Calculated properties

C8H24AsGaSi2 in P-1, triclinic by r²SCAN+rVV10 → distance to the next valence band 0.27 eV
Ta2Ba2O7 in Cmcm, orthorhombic by r2SCAN meta-GGA → distance to the next valence band 0.00 eV
ZrNd2Se5 in Pnma, orthorhombic by r2SCAN meta-GGA → distance to the next valence band 0.22 eV
Ca2OBrF in C2/m, monoclinic by r2SCAN meta-GGA → distance to the next valence band 0.00 eV
VSrN2 in P2_1/c, monoclinic by r2SCAN meta-GGA → distance to the next valence band 0.00 eV
Mg2RaSe3 in Immm, orthorhombic by r²SCAN+rVV10 → distance to the next valence band 0.41 eV
Ba5GeBi2 in Pnma, orthorhombic by r²SCAN+rVV10 → distance to the next valence band 0.00 eV
Cs2RbMg3H9 in R-3m by r2SCAN meta-GGA → distance to the next valence band 0.14 eV
AlIn3F6 in Immm, orthorhombic by r2SCAN meta-GGA → distance to the next valence band 0.63 eV
ZnO in Pnma by r2SCAN meta-GGA → distance to the next valence band 0.00 eV
CsAsCl6 in C2/c by r²SCAN+rVV10 → distance to the next valence band 0.02 eV
PaHTeS in R3m, rhombohedral by r²SCAN+rVV10 → distance to the next valence band 0.17 eV